First-principles data

According to r2SCAN meta-GGA, an antimony-on-nickel substitution in L12 Ni₃Ge (space group Pm-3m) (8.33% Sb) has a mean distance between the dopant and its 12 nearest neighbours of 2.629 Å and a lattice volume change on a per-atom basis of 7.289 %.